DFT results

Calculations on monoclinic Cs$_3$YSc$_2$Se$_6$ [#12] with r2SCAN+rVV10 shifted to the HSE06 gap yield a computed optical absorption onset relative to E$_g$ of 0.84 eV, a direct absorption edge (α = 10 μm⁻¹) of 3.25 eV, a direct absorption coefficient at 589 nm of 0.00 per μm and a photovoltaic efficiency limit of a 0.5 μm film from direct optical transitions of 2.3 %. Calculations on monoclinic Y$_5$Ta$_2$O$_{12}$ [#12] with r²SCAN yield a d$_{NN}$(Ta–O) of 1.95 angstrom and a d$_{NN}$(Y–O) of 2.26 angstrom. With HSE06, we obtain for orthorhombic Tl$_3$Br$_2$Cl [#71] a computed band-gap energy of 2.79 eV. Calculations on ZrCo2Ge2 [I4/mmm] with r²SCAN yield a Θ$_{CW}$ of -78 K.